| Compound | System | Theory | Remark | Mean energy of the lowest majority-spin Ce f level in the conduction band (above the valence band edge) [eV] | Bottom of the lowest majority-spin Ce f level in the conduction band (above the valence band edge) [eV] | Top of the lowest majority-spin Ce f level in the conduction band (above the valence band edge) [eV] | Filling of the lowest majority-spin Ce f level in the conduction band [%] | Share on Ce of the lowest majority-spin Ce f level in the conduction band [%] |
|---|---|---|---|---|---|---|---|---|
| Zn2SnO4 (P4122) with Ce on 12.5% of the Zn sites (3.1×10²¹ cm⁻³) | periodic array of neutral dopants, site beside 4 O, at the undoped r2SCAN lattice, no spin-orbit coupling | TASK on r2SCAN geometries | not checked against measurements | 4.14 | 4.12 | 4.15 | 100 | 98 |